Task: estimate the isotropic Eliashberg theory in PBEsol result for Zr2BeB3 in Pmm2.
Answer: superconducting temperature by isotropic Eliashberg theory 0.0 K